First-principles data

- Ir2PtNiAl4(1 1 0) slab [P4mm], 10.4 Å film: PBEsol workfunction 4.98 eV
- WRuGe2 [Fm-3m]: PBEsol (remark: without LO-TO splitting) highest Γ-point phonon frequency 211 cm^-1
- ZrMnGe(0 0 1) slab [I4/mmm], 13.5 Å film: HSE06 theoretical VBM–CBM gap 0.00 eV
- TiNb2Ga2 [P4/mbm], Zr substituting for Ti, 1 in 6: SevenNet-l3i5 (machine-learned potential) substitution energy 0.10 eV
- In2BiSe [C2/m]: HSE06 DOS within ~0.4 eV of E_F 0.308 states/eV per atom
- ordered Zr0.5Ti0.5Se1.5Te0.5 [Pm], neutral Se vacancy (site 3 of 6), 24-atom cell: rev-vdW-DF2 DOS within ~0.4 eV of E_F 0.554 states/eV per atom
- PdGeSe4, neutral Ge vacancy in a sheet, 36-atom cell: HSE06 theoretical largest energy gap near the Fermi level 0.500 eV, theoretical E_gap (HOMO-LUMO) 0.500 eV
- Mg3Y3IrPt2(10-10) slab [P-62m], 12.6 Å film: PBEsol workfunction 3.17 eV
- MgMo2Si2 [P4/mbm], Ta-on-Mo substitution, 1 in 12: PBEsol substitution energy 0.01 eV
- FeCoPt6Ni6 [Cm]: r²SCAN ρ_calc 14.82 g/cc, average nearest-neighbour interatomic distance 2.516 Å, lattice parameter along the a axis 29.72 Å, length of lattice vector b 2.680 Å, unit-cell parameter c 4.611 Å, β (conventional cell) 92.56 degrees
- GdAgCu4 [F-43m], Li-on-Cu substitution, 1 in 16: r²SCAN (remark: doubtful: it includes the strain energy of another functional's geometry) substitution energy 0.18 eV
- ScCo4Sb2(1 0 0) slab [P4_2/mnm], 3.6 Å film: r²SCAN DOS within ~0.2 eV of E_F 0.599 states/eV per atom, spin polarization around the Fermi energy -22.92 %, max. atomic spin moment m_s 2.073 μ_B
- Mg3CrN4 [Pmn2_1], C-on-N substitution (site 2 of 3), 1 in 16: PBEsol substitution energy 4.16 eV
- PdTeI2 [P2_1/m]: rev-vdW-DF2 formation energy per atom -0.47 eV atom⁻¹
- ordered CdSn0.5Si0.5As2(1 0 0) slab [I-4], 9.0 Å film: HSE06 average nearest-neighbour interatomic distance 2.490 Å, film thickness (nucleus to nucleus) 8.957 Å, minimum distance between any two atoms 2.352 Å
- Hf3PtS8 [C2/m], As substituting for S (site 3 of 4), 1 in 24: rVV10 net spin magnetization integrated over the cell 1 μ_B, max. atomic spin moment m_s 0.320 μ_B
- AcCN2F [P21/m], (010) surface, 6.2 Å film: HSE06 CBM depth below vacuum 1.12 eV
- MgHg2S3(0 1 0) slab [Imm2], 18.4 Å film: HSE06 ionization potential 6.63 eV
- ordered K0.5Li0.5CuCl2(0 0 1) slab [I222], 8.0 Å film: mBEEF (remark: doubtful: the result may owe much to the strain of another method's geometry) CBM depth below vacuum 2.75 eV
- fluorite-type AuAl2, Zn-on-Al substitution, 1 in 16: PBEsol substitution energy 0.57 eV
- Rb2MgCl2Br2 [I4/mmm]: optPBE-vdW theoretical VBM–CBM gap 4.27 eV
- TaCuGa2 [P4/mmm], Hf-on-Ta substitution, 1 in 8: r2SCAN+SOC (remark: doubtful: it includes the strain energy of another functional's geometry) substitution energy -0.90 eV
- KMnCl3 [P4/mbm]: HSE06 (remark: not the ground state) volume 25.3 Å3/atom
- LiSrP [P-6m2], (11-20) surface, 10.6 Å film: r2SCAN+D4+SOC CBM depth below vacuum 2.41 eV
- Be4B(1 0 0) slab [P4/nmm], 10.0 Å film: PET-OMAD-S (machine-learned potential) γ_surf 2.03 J/m^2
- ordered Sr0.5Ca0.5NbO3 [I-42m]: r²SCAN formation energy per atom -3.06 eV atom⁻¹
- PtSe4 [P2_1/c], freestanding sheet, 1 layer: rVV10 workfunction 5.08 eV
- La2Ru2Ga2C [C2/m], (010) surface, 10.6 Å film: HSE06 DOS within ~0.2 eV of E_F 0.454 states/eV per atom
- NbRhAs2 [Pnma]: PBEsol Debye temperature from elastic wave velocities 421.4 K
- NbAu2 [I4/mmm]: r²SCAN (remark: doubtful) DOS within ~0.2 eV of E_F 0.581 states/eV per atom, Fermi velocity averaged over the Fermi surface 7.179 10⁵ m/s
- AgAlSe2 [P-4m2], Cd-on-Ag substitution, 1 in 8: r²SCAN lattice parameter along the a axis 3.989 Å, unit-cell parameter c 6.303 Å, average nearest-neighbor distance at the 4-coordinate dopant site 2.682 Å, relative change in volume per atom 1.958 %
- LaZr4Se8 [R-3m], W-on-Zr substitution (site 2 of 2), 1 in 16: PBEsol substitution energy 3.78 eV